[r²SCAN] delafossite CuInO2 (R-3m), under +4.5% shear between [1-100] and [11-20]: CBM effective mass = 0.51 m_e
[r²SCAN] Zr5Mo2 (I4/mmm), lattice fixed to that of Nb5Mo2: mean density of states in a window of roughly ±0.2 eV centred on EF = 1.290 states/eV per atom
[PBEsol] SrCaFeGeO6 (P42/mmc): cell volume per atom = 10.8 Å³ per atom
[MACE-MPA-0 (machine-learned potential)] V3WSi2C6 (P3m1): wavenumber of the lowest-lying optical phonon at the Brillouin zone centre (negative if imaginary) = 55.13 1/cm